## hydrogenated amorphous silicon carbide (a-SiC:H, 42 at.% H, Si40C44H60 cell), reaction Si-Si + HF → Si-F + H-Si of one molecule with one Si-Si bond, at one 2.4 Å bond picked for a low transition state, with the attacked Si bonded to 3 C and 1 Si, and the leaving Si to 3 C and 1 Si at angles of 96°, 101° and 118° to the bond, in the product
r2SCAN+rVV10 results
remark: the glass is a bond-switching model
attacked silicon to leaving silicon distance: 3.65 Å
distance from the molecule-derived F to the attacked Si site: 1.63 Å
interatomic distance between the reacting molecule's F and the migrating H: 4.16 Å
leaving Si–transferred H separation: 1.48 Å

## Si-rich a-SiN:H with 13 at.% H (Si52N56H16 model), reaction Si-Si + HF → Si-F + H-Si of one molecule with one Si-Si bond, at one 2.44 Å bond picked for a low product, with the attacked Si bonded to 3 N and 1 Si, and the leaving Si to 3 N and 1 Si at angles of 90°, 114° and 119° to the bond, in the product
r2SCAN+rVV10 results
remark: the glass is a bond-switching model
attacked silicon to leaving silicon distance: 3.97 Å
distance from the molecule-derived F to the attacked Si site: 1.61 Å
interatomic distance between the reacting molecule's F and the migrating H: 4.11 Å
leaving Si–transferred H separation: 1.48 Å

## SiOₓ glass (x = 1.5, simulated as Si44O66), reaction Si-Si + NH3 → Si-NH2 + H-Si of one molecule with one Si-Si bond, at one 2.29 Å bond picked as typical, with the attacked Si bonded to 2 O and 2 Si, and the leaving Si to 1 O and 3 Si at angles of 101°, 104° and 110° to the bond, in the product
r2SCAN+rVV10 results
remark: the glass is a bond-switching model
attacked silicon to leaving silicon distance: 3.46 Å
distance from the molecule-derived N to the attacked Si site: 1.72 Å
interatomic distance between the reacting molecule's N and the migrating H: 4.20 Å
leaving Si–transferred H separation: 1.50 Å

## SiOₓ glass (x = 1.75, simulated as Si40O70), reaction Si-Si + HF → Si-F + H-Si of one molecule with one Si-Si bond, at one 2.38 Å bond picked as typical, with the attacked Si bonded to 3 O and 1 Si, and the leaving Si to 3 O and 1 Si at angles of 109°, 110° and 117° to the bond, with the molecule beside it, before it reacts
r2SCAN+rVV10 results
remark: the glass is a bond-switching model
attacked silicon to leaving silicon distance: 2.38 Å
distance from the molecule-derived F to the attacked Si site: 3.56 Å
interatomic distance between the reacting molecule's F and the migrating H: 0.95 Å
leaving Si–transferred H separation: 2.84 Å